When C2H3N3O4SZn in P-1, no. 2 is calculated with HSE, the theoretical VBM–CBM gap is 6.5 eV.
We ran HSE on lithium hexafluorobismuthate in R-3, no. 148 and found that its theoretical VBM–CBM gap is 5.2 eV.